First-principles data

1. Cd2SeTe (P3m1, #156), (11-20) slab, 8.9 Å thick: PBEsol ionization potential (IP) 5.59 eV
2. CuSrP (P63/mmc, #194), neutral P vacancy defect, vs. pure elements, 24 atoms/cell: MACE-MPA-0 (machine-learned potential) formation enthalpy 3.45 eV